Computed values

## monoclinic MgGeO$_3$ [C2/m, monoclinic], +1% biaxial strain parallel to (001)
revPBE+D3(BJ) results
electron effective mass: 0.36 m_e

## rhombohedral Li$_2$TaSbO$_6$ [R$\bar{3}$, rhombohedral]
LDA+U results
electron effective mass: 0.63 m_e

## orthorhombic Al$_3$B$_5$P$_8$ [Pmm2, orthorhombic]
DFT-LDA results
electron effective mass: 0.28 m_e

## hexagonal K$_6$ZnSe$_4$ [P6$_3$mc, hexagonal], +0.75% biaxial strain parallel to (0001)
GGA-PBE results
electron effective mass: 0.28 m_e

## trigonal Al$_2$GaP$_2$As [P3m1, trigonal], biaxially strained by +3% in the (10$\bar{1}$0) plane, cell otherwise fixed
GGA-PBE results
electron effective mass: 0.09 m_e

## LaLu2AlO6 [P3m1]
GGA-PBE results
electron effective mass: 0.49 m_e

## rhombohedral CdZnSn$_2$O$_6$ [R3, rhombohedral], [0001] axis strained uniaxially by +2.25%
GGA-PBEsol results
electron effective mass: 0.18 m_e

## rhombohedral ordered ZnSe$_{0.875}$Te$_{0.125}$ [R3m, rhombohedral], [0001] axis strained uniaxially by +1.5%
GGA-PBEsol results
remark: doubtful: the gap is so narrow that the bands may be inverted
electron effective mass: 0.08 m_e

## monoclinic WMo$_3$S$_6$Se$_2$ [Cm, monoclinic], +3% biaxial strain parallel to (100)
GGA-PBE results
electron effective mass: 0.60 m_e

## tetragonal Sr$_2$ZrSnO$_6$ [P4/mcc, tetragonal]
DFT-LDA results
electron effective mass: 0.42 m_e

## Na2YAuF6 [Fm-3m]
PBEsol+SOC results
electron effective mass: 0.61 m_e

## Ti3N2O3 [Cm], +0.5% biaxial strain in the (010) plane
GGA-PBE results
electron effective mass: 0.88 m_e